Calculated properties

## Mg$_2$Au$_3$Zn$_4$ (space group C2/m)
r2SCAN results
mean Bader basin volume (Mg): 5.6 Å³
mean Bader basin volume (Au): 23.9 Å³
mean Bader basin volume (Zn): 15.0 Å³